Calculations on a (100)-oriented surface of Hf8Sn (space group I4/mmm) (9.5-Å-thick slab) with HISS yield a computed band-gap energy of 0.0 eV.
Calculations on a neutral C vacancy (next to 6 Ti) in HfNbTi3C5 (space group I4mm) (50-atom cell) with r²SCAN yield an average nearest-neighbor outward relaxation at the defect site of 0.123 Å and a largest displacement of a host atom of 0.136 Å.
Calculations on the point defect Zn(Al) (site 1 of 3) in GaAl3N2As2 (space group Pm) (substitution level 1/12) with HSE (remark: doubtful: it includes the strain energy of another functional's geometry) yield a ΔE_sub of 1.2 eV.
Calculations on a neutral Rb vacancy in RbTl3I4 (space group Cmmm) (32-atom cell, from the pure elements) with SevenNet-l3i5 (machine-learned potential) yield a formation enthalpy of 2.5 eV.
With r²SCAN, we obtain for Bi substituting for Ga in chalcopyrite CuGaTe2 (space group I-42d) (1 in 8) a ΔE_sub of 1.6 eV.
With rev-vdW-DF2, we obtain for a (001)-oriented surface of TaNb2 (space group I4/mmm) (9.8-Å-thick slab) (remark: doubtful: it includes the strain energy of another functional's geometry) an E_surf of 2.6 J m⁻².
With vdW-DF-cx, we obtain for the point defect Ag(Rh) in RhPdZnAl (space group P4mm) (substitution level 1/8) a near-Fermi-level density of states (DOS, window half-width ≈ 0.4 eV) of 0.372 states/eV per atom.
Calculations on TiNi4Al5 (space group P4/mmm) with r2SCAN+rVV10 yield a near-Fermi-level density of states (DOS, window half-width ≈ 0.4 eV) of 0.487 states/eV per atom.
Calculations on La2Y2Sb3Bi (space group I4/mmm) with HSE yield a computed band-gap energy of 0.0 eV.
With GGA-PBEsol, we obtain for Sn4Hg2Se2STe3 (space group Pm) a hole effective mass (harmonic mean over directions) of 0.814 m_e, a median photon energy of the optical transitions of 1.811 eV and a Sn4Hg2S3Te3–Sn4Hg2Se3Te3 mixing energy (Pm endmembers as reference) of -2.431 meV/atom.
With DD-r2SCANH, we obtain for the point defect Bi(Pd) (site 2 of 2) in Ba2CaPd3O6 (space group Fmmm) (substitution level 1/6) (remark: doubtful) a computed width of the largest electronic gap close to EF of 1.353 eV.
Calculations on InGeTe3 (space group P-31m) with r2SCAN+D3(BJ) yield a unit-cell edge length a of 7.145 Å and a lattice parameter c of 7.225 Å.
Calculations on a sheet of PbAt2 (space group P63mc) (4-layer slab) with LDA yield a CBM effective mass of 0.16 m_e.
With HSE, we obtain for Sr3SeTeS (space group C2/m) a hole effective mass (harmonic mean over directions) of 0.425 m_e and a Sr3SeTe2–Sr3SeS2 mixing energy (P-3m1 endmembers as reference) of 39.27 meV/atom.
Calculations on the neutral point defect V(Fr) in Fr2MgS2 (space group Ibam) (30-atom supercell) with HSE yield a total spin magnetic moment of the cell of 0.997 μ_B and a maximum atom-resolved spin moment of 0.174 μ_B.
With r2SCAN+rVV10, we obtain for the point defect Au(Ge) in orthorhombic CuGeO3 (substitution level 1/6) (remark: not the ground state) a unit-cell edge length a of 8.322 Å, a unit-cell edge length b of 2.994 Å, a lattice parameter c of 4.759 Å, a mean distance between the dopant and its 4 nearest neighbours of 2.099 Å and a ΔV_atom/V_atom of 1.770 %.